Simulation summary

With r2SCAN, we obtain for TaMo in #99 a calculated VBM–CBM gap of 0.0 eV.

With LDA+U, we obtain for BaPbTi2O6 in Pmm2 a calculated VBM–CBM gap of 2.5 eV.

With HSE06, we obtain for the (100) SrFeB surface in #129 (5.5 Å film) a calculated VBM–CBM gap of 0.0 eV.

Calculations on Cs2SrSnGeSe4 in Cm with DD-r2SCANH yield a calculated VBM–CBM gap of 1.7 eV.

Calculations on the (11-20) Ir2CoZn surface in #160 (4.0 Å film) with PBEsol+DMFT yield a calculated VBM–CBM gap of 0.0 eV.

With HSE06, we obtain for the (101) La3Ta2N6 surface in #139 (7.9 Å film) a calculated VBM–CBM gap of 0.2 eV.

Calculations on VW4Si3 in #140 with HSE12s yield a calculated VBM–CBM gap of 0.0 eV.

Calculations on Y3Te2S2 in #12 with HSE06 yield a calculated VBM–CBM gap of 0.0 eV.